DFT results

[r2SCAN] ScNi2Ga (P63/mmc): mean atoms-in-molecules (AIM) charge on Sc = 1.59 e, mean atoms-in-molecules (AIM) charge on Ni = -0.78 e, mean atoms-in-molecules (AIM) charge on Ga = -0.03 e
[r2SCAN] monoclinic RbIrO4 (No. 15): energy above the convex hull = 21 meV atom⁻¹, cohesive energy of the solid = 4.19 eV per atom, volumetric mass density = 5.20 g cm⁻³, E_form (SOC) = -0.997 eV per atom
[r2SCAN+U+rVV10] tetragonal Rb3MnCl7 (No. 127): atomic volume = 28.2 Å3/atom
[r2SCAN] tetragonal ZrMnPt2 (No. 139): mean atoms-in-molecules (AIM) charge on Zr = 1.77 e, mean atoms-in-molecules (AIM) charge on Mn = 0.75 e, mean atoms-in-molecules (AIM) charge on Pt = -1.26 e
[r2SCAN+rVV10] TlIn2PaSe4 (P2/m): magnitude of the Pa spin magnetic moment with spin-orbit coupling = 0.57 μB, total spin magnetization with SOC = 0.72 μB per formula unit
[r2SCAN+rVV10] K4Pu3HfTe8 (R-3m): nearest-neighbour Hf–Te distance = 2.94 Å, nearest-neighbour Pu–Te distance = 3.15 Å, nearest-neighbour K–Te distance = 3.44 Å
[r2SCAN+U] NaMo2(PO4)3 (C2): effective mass of holes in the b direction = 26 m_0, hole band mass in a direction inclined at 20° to [100] = 30 m_0
[r2SCAN+rVV10] Cs2HgI2Br2 (P21/m): atomic volume = 42.7 Å3/atom
[r2SCAN+rVV10] C14H32Br6P2Se (P-1): per-atom electron population of the occupied Br(4p) states = 5.3, mean energy of the filled bromine 4p states measured from the valence band edge = -2.45 eV
[r2SCAN+U+rVV10] rhombohedral NaMn3I8 (No. 166): magnitude of the Mn spin magnetic moment with spin-orbit coupling = 4.57 μB, total spin magnetization with SOC = 14.14 μB per formula unit
[r2SCAN] orthorhombic Ca2SnGe (No. 38): atomic volume = 27.5 Å3/atom
[r2SCAN] tetragonal TaPd6Ga (No. 123): atomic volume = 14.9 Å3/atom